1. In8Al, (100) film, about 10 Å thick, with Pb for the outermost In: HSE06 (remark: doubtful) density of states within about 0.2 eV of the Fermi level 0.424 states/eV per atom
2. MgHf2S4 [C2/m]: PBEsol density of states within about 0.2 eV of the Fermi level 0.383 states/eV per atom
3. GeSeTe [P21/m]: OFR2 density of states within about 0.2 eV of the Fermi level 0.048 states/eV per atom
4. (010) TaMoSi surface [Ima2], 9.0 Å film: HSE06 density of states within about 0.2 eV of the Fermi level 0.709 states/eV per atom
5. (001) B31 rhodium monogermanide surface, 9.7 Å film: r2SCAN density of states within about 0.2 eV of the Fermi level 0.513 states/eV per atom
6. Y2Ni2Ga [Immm], (010) surface, 10.6 Å film: r2SCAN+rVV10 density of states within about 0.2 eV of the Fermi level 0.791 states/eV per atom
7. (010) Hf2ZrIrAu2Al3 surface [Amm2], 11.6 Å film: HSE06 density of states within about 0.2 eV of the Fermi level 0.362 states/eV per atom
8. Nb3In [P4/mmm]: OFR2 density of states within about 0.2 eV of the Fermi level 0.640 states/eV per atom
9. ZrTi3Te8 [R-3m], two-dimensional structure, 1 layer: rVV10 (remark: doubtful) density of states within about 0.2 eV of the Fermi level 0.368 states/eV per atom
10. Ti2NAs [R3m], (11-20) surface, 6.3 Å film: HSE06 density of states within about 0.2 eV of the Fermi level 0.356 states/eV per atom
11. (101) Mg2Pd surface [I4/mcm], 6.3 Å film: HSE06 (remark: doubtful) density of states within about 0.2 eV of the Fermi level 0.326 states/eV per atom
12. (100) Mn2ZrGe2 surface [I4/mmm], 7.5 Å film: r2SCAN+rVV10 density of states within about 0.2 eV of the Fermi level 0.539 states/eV per atom, spin polarisation near the Fermi level -17.02 %, largest spin moment on one atom 4.099 μB
13. CoSn4 [I41/acd], (001) surface, 5.8 Å film: r2SCAN (remark: doubtful) density of states within about 0.2 eV of the Fermi level 0.704 states/eV per atom
14. (110) PdNi2Al3 surface [P4/mmm], 8.2 Å film: MS0 (remark: doubtful) density of states within about 0.2 eV of the Fermi level 0.438 states/eV per atom
15. (101) U2SbN2 surface [I4/mmm], 3.6 Å film: LDA density of states within about 0.2 eV of the Fermi level 2.652 states/eV per atom, spin polarisation near the Fermi level 98.96 %, largest spin moment on one atom 1.146 μB
16. (001) Nb2Ni7 surface [C2/m], 17.6 Å film: HSE06 density of states within about 0.2 eV of the Fermi level 0.499 states/eV per atom
17. TaNb8 [I4/mmm]: mTASK density of states within about 0.2 eV of the Fermi level 1.303 states/eV per atom
18. LaZn4 [Cmcm], (110) surface, 10.6 Å film: HSE06 density of states within about 0.2 eV of the Fermi level 0.511 states/eV per atom
19. Mg5In2Sn2, (001) thin film, about 12 Å thick (on the ordered crystal's own axes), with Ga for the outermost In: r2SCAN (remark: doubtful) density of states within about 0.2 eV of the Fermi level 0.336 states/eV per atom
20. Mg3La3Au2In [P-62m]: r2SCAN density of states within about 0.2 eV of the Fermi level 0.757 states/eV per atom
21. IrPt2B2 [C2/m], (100) surface, 12.1 Å film: SCAN+rVV10 density of states within about 0.2 eV of the Fermi level 0.400 states/eV per atom
22. BaAu5 [P6/mmm], (10-10) surface, 4.0 Å film: rev-vdW-DF2 (remark: doubtful) density of states within about 0.2 eV of the Fermi level 0.372 states/eV per atom
23. (100) Mg3Ir2Cu surface [Cmmm], 4.3 Å film: LDA density of states within about 0.2 eV of the Fermi level 0.444 states/eV per atom
24. SrRuSb2 [P4/nmm]: r2SCAN (remark: doubtful) density of states within about 0.2 eV of the Fermi level 0.364 states/eV per atom